O6 Pd1 V2 [C2/c]; r²SCAN + SOC (remark: The undoped crystal's own electrons and holes change the coefficient by 10 μV/K or more up to 10¹⁸ per cm³ at 600 K and up to 10¹⁹ at 900 K, and the second set's often at heavier doping and lower temperature too. Those values hang on the gap, and on giving electrons and holes the same relaxation time. r2SCAN usually makes a gap too narrow. HSE06 gives these bands a gap of 1.99 eV); intrinsic electrical conductivity divided by the relaxation time at 600 K: 0.0031 ×10¹⁸ per Ω m s; intrinsic electrical conductivity divided by the relaxation time at 900 K: 0.064 ×10¹⁸ per Ω m s
Ca3 Ni2 O7 [Cmc2₁]; r²SCAN+U; average on-site force constant of Ca: 126 N/m; average on-site force constant of Ni: 371 N/m; average on-site force constant of O: 156 N/m
C3 Na3 O9 Y1 [Ama2]; DFT-r2SCAN; E_above_hull: 0.0 meV per atom; cohesive energy Ec: 5.64 eV/atom; D_calc: 2.98 g/cm^3
Zn2In2O5 [R3m]; DFT-r2SCAN (remark: without LO-TO splitting); highest optical phonon frequency at Γ: 693 1/cm